DFT results

Within rev-vdW-DF2, Si-terminated MnP-type RhSi(011) slab with O in a subsurface interstitial position (axes b < a < c, weakest-bound atom of a 10.1 O atoms/nm² adlayer (8 per cell), rest left on the surface, most stable site within 2.15 Å below the surface) (remark: the layer reconstructs the surface, and other reconstructions may be lower; a whole plane shifted sideways, so it may depend on the slab's size; metastable, as a structure with a displaced host atom lies lower) is found to have a ν_min(O) (lowest of 3 modes, fixed host) of 262 cm^-1, a vibrational wavenumber of O in the frozen host (intermediate mode of three) of 418 cm^-1 and an O vib. freq. (fixed host, max. of 3 modes) of 691 cm^-1.
Within rev-vdW-DF2, subsurface O interstitial at the Al-terminated RuAl(100) surface (weakest-bound O at 5.6 atoms/nm² (4/cell), most stable site at 2.15–4.3 Å depth, others still adsorbed) is found to have a ν_min(O) (lowest of 3 modes, fixed host) of 280 cm^-1, a vibrational wavenumber of O in the frozen host (intermediate mode of three) of 282 cm^-1 and an O vib. freq. (fixed host, max. of 3 modes) of 674 cm^-1.
Within rev-vdW-DF2, atomic O on the Al/Co-terminated CoAl(110) surface (the most weakly bound atom of an adsorbed layer of 4.4 O atoms/nm² (3 per cell), with the others left on the surface, most stable site) is found to have a ν_min(O) (lowest of 3 modes, fixed host) of 388 cm^-1, a vibrational wavenumber of O in the frozen host (intermediate mode of three) of 462 cm^-1 and an O vib. freq. (fixed host, max. of 3 modes) of 581 cm^-1.
Within rev-vdW-DF2, the transition state for diffusion of O into the Co/Si-terminated CoSi(100) surface (the most weakly bound atom of an adsorbed layer of 5.1 O atoms/nm² (4 per cell), with the others left on the surface, between its most stable site on the surface and that up to 2.15 Å deep) (remark: rough, as the saddle is mainly a motion of other atoms; the saddle leads to a state with another adatom moved) is found to have a frozen-host vibration frequency of the oxygen atom for the softer of its two modes transverse to the path of 499 cm^-1 and a larger of the two oxygen normal-mode frequencies transverse to the reaction path with the host immobilized of 622 cm^-1.
Within rev-vdW-DF2, subsurface interstitial O in the TiN(100) slab (oxygen overlayer of 5.6 atoms/nm² (4 per cell), most loosely bound atom at its most stable interstitial site within a depth of 2.15 Å, others left adsorbed) (remark: a host atom moved far off its site) is found to have a ν_min(O) (lowest of 3 modes, fixed host) of 296 cm^-1, a vibrational wavenumber of O in the frozen host (intermediate mode of three) of 362 cm^-1 and an O vib. freq. (fixed host, max. of 3 modes) of 518 cm^-1.
Within rev-vdW-DF2, the transition state for diffusion of O into the Ni-terminated δ-Ni2Si(100) surface (lattice parameters b < a < c, 1.9 O atoms per nm², between the most stable sites in the 0–2.15 Å and 2.15–4.3 Å depth ranges) is found to have a frozen-host vibration frequency of the oxygen atom for the softer of its two modes transverse to the path of 480 cm^-1 and a larger of the two oxygen normal-mode frequencies transverse to the reaction path with the host immobilized of 715 cm^-1.
Within rev-vdW-DF2, subsurface interstitial O under the N-terminated ε-TaN(10-11) surface (the most weakly bound atom of an adsorbed layer of 9.5 O atoms/nm² (8 per cell), with the others left on the surface, most stable site up to 2.15 Å deep) (remark: the layer reconstructs the surface, and other reconstructions may be lower; a whole plane shifted sideways, so it may depend on the slab's size) is found to have a ν_min(O) (lowest of 3 modes, fixed host) of 394 cm^-1, a vibrational wavenumber of O in the frozen host (intermediate mode of three) of 511 cm^-1 and an O vib. freq. (fixed host, max. of 3 modes) of 527 cm^-1.